| Crystal | Theory | Remark | Result |
|---|---|---|---|
| cubic rubidium hydride (100) on an α-CdP2(100) substrate | r2SCAN+rVV10 | - | ideal work of separation 0.60 J m-2; shortest interfacial contact distance 1.83 Å; interfacial dipole shift -2.28 eV |
| silver antimonate/KNb0.5Sb0.5O3 interface, strained to SrTiO3 (001) | a dielectric-dependent hybrid+SOC | this method failed a lab check: barrier for electrons | conduction-band edge of KNb0.5Sb0.5O3 above that of AgSbO3 2.768 eV |